DFT results

nitrided SiO2 on Si0.75Ge0.25(110) pseudomorphically strained to Si, Si dangling bond (backed by two Si and one Ge) (charge 0; spin moment 1 μB; 1.0 Å into the Si0.75Ge0.25 from the interface; nearest its centre are Si at 0.0 Å, Si at 2.3 Å and Si at 2.3 Å) in a stack
functional: PBEsol on HSE06 geometries
remark: atoms' shifts narrowly missed their lab check; one small model of the interface
initial-state Si 2p XPS shift produced by the defect at a single atomic site 4.3 Å from its center: -0.02 eV

pseudomorphic Si0.5Ge0.5 on Si(001), Si vacancy (charge -2; 2.1 Å into the Si0.5Ge0.5 from the interface; nearest its centre are Si at 1.1 Å, Si at 2.1 Å and Ge at 2.1 Å) in a stack
functional: PBEsol on HSE06 geometries
remark: atoms' shifts narrowly missed their lab check; one small model of the interface
defect-induced Si 2p core-level binding energy shift (initial-state approximation, single atom at 3.9 Å from the defect centre, higher-valued of 2 groups there): -0.47 eV
initial-state Ge 2p XPS shift produced by the defect at a single atomic site 3.9 Å from its center: -0.52 eV
initial-state Ge 2p XPS shift produced by the defect at a single atomic site 4.0 Å from its center: -0.51 eV
initial-state Ge 2p XPS shift produced by the defect at a single atomic site 4.4 Å from its center: -0.35 eV

crystalline Si(001) with a nitrided SiO2 overlayer, Si dangling bond (backed by three Si) with N in place of the Si (charge 0; 1.8 Å into the Si from the interface; nearest its centre are N at 0.0 Å, Si at 1.8 Å and Si at 1.8 Å) in a stack
functional: PBEsol on HSE06 geometries
remark: atoms' shifts narrowly missed their lab check; one small model of the interface
average initial-state Si 2p BE shift due to the defect for 2 atoms 3.4 Å from its center: 0.01 eV
initial-state ΔBE(Si 2p) due to the defect (single atom, lower ΔBE of 2 site types 3.7 Å from defect center): -0.02 eV
defect-induced Si 2p core-level binding energy shift (initial-state approximation, single atom at 3.7 Å from the defect centre, higher-valued of 2 groups there): 0.05 eV
average initial-state Si 2p BE shift due to the defect for 2 atoms 3.8 Å from its center: 0.17 eV
initial-state O 1s XPS shift produced by the defect at a single atomic site 3.8 Å from its center: -0.01 eV
initial-state Si 2p XPS shift produced by the defect at a single atomic site 3.9 Å from its center: 0.18 eV

orthorhombic Hf0.5Zr0.5O2(100) on amorphous SiO2, O vacancy (charge 0; 5.7 Å into the amorphous SiO2 from the interface; nearest its centre are Si at 1.4 Å, Si at 1.4 Å and O at 2.3 Å) in a stack
functional: PBEsol on HSE06 geometries
remark: atoms' shifts narrowly missed their lab check; one small model of the interface; the alloy is an ordered stand-in
initial-state Si 2p XPS shift produced by the defect at a single atomic site 3.7 Å from its center: 0.05 eV
initial-state Si 2p XPS shift produced by the defect at a single atomic site 3.8 Å from its center: 0.03 eV
initial-state O 1s XPS shift produced by the defect at a single atomic site 3.8 Å from its center: 0.01 eV

model 4 of the polar SiO2/4H-SiC interfaces, regular C-C bond with added 2 H (charge 0; 0.6 Å into the 4H-SiC from the interface at the Si face (0001) of 4H-SiC; nearest its centre are C at 0.4 Å, H at 1.1 Å and C at 1.3 Å) in a stack
functional: PBEsol on HSE06 geometries
remark: atoms' shifts narrowly missed their lab check; one small model of the interface; the named bond stays whole, and another breaks
initial-state Si 2p XPS shift produced by the defect at a single atomic site 2.8 Å from its center: 0.11 eV
initial-state Si 2p XPS shift produced by the defect at a single atomic site 2.9 Å from its center: -0.16 eV
initial-state O 1s XPS shift produced by the defect at a single atomic site 3.1 Å from its center: 0.02 eV
initial-state C 1s XPS shift produced by the defect at a single atomic site 3.2 Å from its center: -0.02 eV
initial-state O 1s XPS shift produced by the defect at a single atomic site 3.2 Å from its center: 0.01 eV
initial-state C 1s XPS shift produced by the defect at a single atomic site 3.3 Å from its center: 0.17 eV

HfO2/Si(001), Si vacancy (charge 0; 4.6 Å into the Si from the interface; nearest its centre are Si at 0.6 Å, Si at 2.0 Å and Si at 2.3 Å) in a stack
functional: PBEsol on HSE06 geometries
remark: atoms' shifts narrowly missed their lab check; one small model of the interface; atoms move off their sites; the defect has rebonded away from its first site
initial-state Si 2p XPS shift produced by the defect at a single atomic site 0.6 Å from its center: 0.75 eV
initial-state Si 2p XPS shift produced by the defect at a single atomic site 2.0 Å from its center: 0.26 eV
initial-state Si 2p XPS shift produced by the defect at a single atomic site 2.3 Å from its center: -0.14 eV
initial-state Si 2p XPS shift produced by the defect at a single atomic site 2.4 Å from its center: -0.08 eV
initial-state Si 2p XPS shift produced by the defect at a single atomic site 3.2 Å from its center: 0.55 eV
initial-state ΔBE(Si 2p) due to the defect (single atom, lower ΔBE of 2 site types 3.5 Å from defect center): 0.18 eV

amorphous InGaZnO4 with an amorphous SiO2 overlayer (model #2), O vacancy with added 2 F (charge 0; 5.3 Å into the amorphous SiO2 from the interface; nearest its centre are O at 1.4 Å, Si at 1.9 Å and O at 2.0 Å) in a stack
functional: PBEsol on HSE06 geometries
remark: atoms' shifts narrowly missed their lab check; one small model of the interface
initial-state Si 2p XPS shift produced by the defect at a single atomic site 2.7 Å from its center: -0.03 eV
initial-state O 1s XPS shift produced by the defect at a single atomic site 3.1 Å from its center: -0.08 eV
initial-state O 1s XPS shift produced by the defect at a single atomic site 3.4 Å from its center: -0.17 eV
initial-state Si 2p XPS shift produced by the defect at a single atomic site 3.8 Å from its center: 0.24 eV
initial-state O 1s XPS shift produced by the defect at a single atomic site 3.8 Å from its center: 0.01 eV
initial-state O 1s XPS shift produced by the defect at a single atomic site 3.9 Å from its center: 0.07 eV

Si0.75Ge0.25(001) with a pseudomorphic Si overlayer, interstitial H (charge -1; 1.9 Å into the Si from the interface; nearest its centre are H at 0.0 Å, Si at 1.7 Å and Si at 2.5 Å) in a stack
functional: PBEsol on HSE06 geometries
remark: atoms' shifts narrowly missed their lab check; one small model of the interface
initial-state Si 2p XPS shift produced by the defect at a single atomic site 1.7 Å from its center: -0.40 eV
average initial-state Si 2p BE shift due to the defect for 3 atoms 2.5 Å from its center: -0.30 eV
average initial-state Si 2p BE shift due to the defect for 3 atoms 2.6 Å from its center: -0.40 eV
average initial-state Si 2p BE shift due to the defect for 3 atoms 2.9 Å from its center: -0.24 eV
initial-state Si 2p XPS shift produced by the defect at a single atomic site 4.2 Å from its center: -0.48 eV
average initial-state Si 2p BE shift due to the defect for 5 atoms 4.4 Å from its center: -0.22 eV